First-principles data

GeSi2O6 in C222, at 2 GPa by HSE06@PBE -> calculated E$_{g}$^dir 6.549 eV
Cs2HgS2O6 in R-3m by DFT-PBEsol -> single-crystal elastic constant C33 33.83 GPa, single-crystal elastic constant C44 9.79 GPa, Poisson's ratio (Voigt–Reuss–Hill average) 0.384, polycrystalline longitudinal sound velocity 3.000 km s⁻¹, polycrystalline transverse sound velocity 1.300 km s⁻¹, Debye temperature from elastic wave velocities 167.6 K
WSTe in P-6m2, +3.6% uniaxial strain along [11-20] by PBE+D3(BJ) -> volume per atom 21 Å³ per atom
NiAs-type manganese selenide by DFT (LDA) -> frequency of the lowest Γ-point optical mode (negative values denote imaginary frequencies) 111.2 cm⁻¹